Calculated properties

Formula & Symmetry & Theory & Remark & Formation energy from the elements [eV/atom] \\
\hline
RbBr$_2$F & P4/mmm, tetragonal & DFT-PBE & - & -1.42 \\
VCo$_2$Si$_6$ & P$\bar{3}$m1, trigonal & MACE-MPA-0 (machine-learned potential) & - & -0.33 \\
HfMoN2 & P-6m2 & PET-OMat-S (machine-learned potential) & - & -0.96 \\
Sr$_3$Hf$_3$Al$_2$C$_2$ & P$\bar{4}$m2, tetragonal & DFT-PBE & - & 0.10 \\
TaSiC$_2$ & P3m1, trigonal & LAK & doubtful: it includes the strain energy of another functional's geometry & -0.11 \\
CuIn$_4$ & C2/m, monoclinic & PET-OMat-S (machine-learned potential) & - & 0.08 \\
HfSSe & P3m1, trigonal & optB88-vdW & - & -1.66 \\
MnIrSi & Pnma, orthorhombic & DFT-PBE & - & -0.53 \\
FeCo$_2$NiB$_2$ & Cm, monoclinic & DFT-PBE & doubtful: it includes the strain energy of another functional's geometry & -0.22 \\
Ta$_2$NbSi$_6$ & C222, orthorhombic & DFT-PBEsol & - & -0.61 \\
TaNbMoP$_3$ & Amm2, orthorhombic & PET-MAD-S 1.6 (machine-learned potential) & - & -0.91 \\
BaMg4 & I4/mmm & PET-OMat-S (machine-learned potential) & - & 0.00 \\
Mn$_3$Pd$_3$AsP$_2$ & P$\bar{6}$, hexagonal & PET-OMat-S (machine-learned potential) & - & -0.35 \\
CuCo6Ni & Pm & PET-OMat-S (machine-learned potential) & - & 0.06 \\
cadmium thiogallate & Fd$\bar{3}$m, cubic & DFT-PBEsol & - & -0.64 \\
HfTi$_3$Se$_5$O$_3$ & Pmm2, orthorhombic & DFT-PBEsol & - & -1.72 \\